Calculated properties

With PBEsol on HSE06 geometries, we obtain for a pair made of a Be substitutional on Si and a Mg substitutional on Si in 4H-carborundum (P6<sub>3</sub>mc) (4H polytype, charge -1, spin 1/2, on the hexagonal site of Si and the hexagonal site of Si, about C1 symmetry, nucleus: Mg with 4 C at 2.06 to 2.19 Å, part of the defect, 2.17 Å from the atom with the most spin) (remark: may be spin-contaminated) a ²⁵Mg quadrupolar coupling constant C<sub>Q</sub> of -12.2 MHz and an integrated spin magnetization in the atom's Voronoi volume of 0.044 electrons. With r²SCAN on HSE06 geometries, we obtain for a pair made of an Al substitutional on Mg and a vacancy on the Mg sublattice in rock-salt magnesium monoxide (charge 0, spin 1/2, about Cs symmetry, nucleus: Mg with 6 O at 2.04 to 2.14 Å, 2.14 Å from the atom with the most spin, mean of 2 alike) (remark: HSE06, which gave the structure, may spread the hole too far; its structure isn't quite that of the measured centre) a ²⁵Mg quadrupolar coupling constant C<sub>Q</sub> of -2.77 MHz and an integrated spin magnetization in the atom's Voronoi volume of -0.005 electrons. With r²SCAN on HSE06 geometries, we obtain for a pair made of a B substitutional on Al and a Mg substitutional on Al in 2H-aluminium nitride (charge +1, spin 1, about Cs symmetry, nucleus: Mg with 4 N at 1.99 to 2.35 Å, part of the defect, 2.88 Å from the atom with the most spin) a ²⁵Mg quadrupolar coupling constant C<sub>Q</sub> of 21.8 MHz and an integrated spin magnetization in the atom's Voronoi volume of 0.018 electrons. With r²SCAN on HSE06 geometries, we obtain for a pair made of a Mg substitutional on Hf and a N substitutional on O in ferroelectric orthorhombic hafnium(IV) oxide (charge +2, spin 1/2, on the O site with 3 Hf at a mean 2.10 Å, about C1 symmetry, nucleus: Mg with 6 O at 1.93 to 2.36 Å and 1 N at 2.29 Å, part of the defect, 2.29 Å from the atom with the most spin) (remark: the electron may be partly the host's own) a ²⁵Mg quadrupolar coupling constant C<sub>Q</sub> of 12.9 MHz and an integrated spin magnetization in the atom's Voronoi volume of 0.004 electrons.